Computed values

double perovskite TaScBa<sub>2</sub>O<sub>6</sub> by r²SCAN -> m*<sub>DOS</sub> (electrons) 2.2 m0, conduction-band effective DOS at room temperature 7.9e+19 cm^-3, energy separation to the next conduction band 0.00 eV, effective hole mass 2.1 m0, hole density-of-states effective mass 7.0 m0, 300 K effective density of valence-band states N<sub>V</sub> 4.6e+20 cm^-3
Ga<sub>2</sub>Ru<sub>2</sub>SrC (P4/mmm), recoil-free γ-ray resonance absorption by ruthenium-99 by r²SCAN -> Ru isomer shift relative to Ru metal -0.37 mm/s, signed quadrupole coupling constant (QCC) of Ru -0.37 mm/s, principal EFG component V<sub>zz</sub> at the Ru site -4.72 ×10²¹ V/m², η<sub>Q</sub>(Ru) 0.70
AgMnInTe3 (Cm) by r2SCAN+rVV10 -> NN Mn–Te separation 2.68 Å, NN Ag–Te separation 2.76 Å, NN In–Te separation 2.76 Å
IrFeRbO<sub>6</sub> (C2) by r2SCAN+U -> principal EFG component V<sub>zz</sub> at the Rb site -4.32 ×10²¹ V/m², η<sub>Q</sub>(Rb) 0.23, Rb quadrupolar coupling magnitude 13.9 MHz, highest zero-field quadrupole resonance frequency of the Rb nuclei 7.03 MHz, principal EFG component V<sub>zz</sub> at the Fe site 5.54 ×10²¹ V/m², η<sub>Q</sub>(Fe) 0.40
C<sub>14</sub>H<sub>15</sub>Cl<sub>2</sub>HgN<sub>3</sub> (P-1) by r2SCAN+rVV10 -> m<sub>e</sub>* 9.90 m0
RbCrUO<sub>6</sub>(OH)·H<sub>2</sub>O (P2<sub>1</sub>/c) by r²SCAN -> bulk modulus K 19 GPa
Pu<sub>3</sub>CdRb<sub>4</sub>S<sub>8</sub> (R-3m) by r2SCAN+rVV10 -> DOS at E<sub>F</sub> with SOC 0.71 per eV per atom
V<sub>5</sub>Se<sub>4</sub>S<sub>4</sub> (C2/m) by r²SCAN -> μ_0M_s 0.43 T
In<sub>3</sub>BiSe<sub>6</sub> (P2<sub>1</sub>/m) by r2SCAN+rVV10 -> formation energy from the elements -0.60 eV/atom
FrAlBr4 (Pnma) by r2SCAN+rVV10 -> energy above the convex hull 0.0 meV per atom, density ρ 4.22 g/cc, formation energy with SOC -1.607 eV/atom
Ir<sub>12</sub>RuFe<sub>3</sub> (P4/mmm) by r²SCAN -> formation energy from the elements -0.08 eV/atom
škáchaite (CaCoC<sub>2</sub>O<sub>6</sub>) by r2SCAN+U -> calculated E<sub>g</sub> 3.49 eV